Computed values

DFT-PBEsol predicts that trigonal InGaPAs (P3m1) has an E_form of -0.26 eV per atom.